| Crystal | Space group | Functional | Distance to the next valence band [eV] |
|---|---|---|---|
| ThOS (thorium oxysulfide) | P4/nmm | r2SCAN | 0.00 |
| C13H13Br3O3 | P-1 | r²SCAN+rVV10 | 0.01 |
| C12H12HgI2N2 | P-1 | r²SCAN+rVV10 | 0.18 |
| La2YTaO7 | Cmcm | r2SCAN | 0.00 |
| (H3O)2KAlF6 | Pa-3 | r2SCAN | 0.00 |
| FrHgPo | Immm | r²SCAN+rVV10 | 0.91 |
| K3Pr(PO4)2 | P2_1/m | r2SCAN | 0.00 |
| K3Sc(BO3)2 | P-3m1 | r2SCAN | 0.28 |
| In(SeO4)F | C2/m | r2SCAN | 0.01 |
| KLiInF5 | C2/c | r2SCAN | 0.00 |
| Sc(NO3)2(OH)·3H2O | P-1 | r²SCAN+rVV10 | 0.00 |
| BaSr2Al2P4 | C2/m | r²SCAN+rVV10 | 0.36 |